Simulation summary

We ran optB86b-vdW on a parallel bilayer of WSi2N4 on MoSi2N4 in AbBcBbA CaAbAaC stacking (atomic planes listed from the bottom, A/B/C for anions, layers strained to share one in-plane unit cell) (remark: not checked against measurements; sensitive to the choice of valence shells) and found that its energy relative to AbBcBbA BcCaCcB stacking is -0.05 meV per unit cell and its d$_{int}$ (distance between the layers' facing atomic planes) is 2.988 Å.